First-principles data

reaction PtO(cod)* → Pt(cod)* + O* on Pt(111), cod: 1,5-cyclooctadiene by rev-vdW-DF2 -> breaking Pt-O bond distance at the TS 2.26 Å, magnitude of the TS imaginary frequency with the slab atoms held fixed 60 cm^-1, q_Bader(ads) at the TS -0.06 e, ΔZPE‡ (forward) -0.03 eV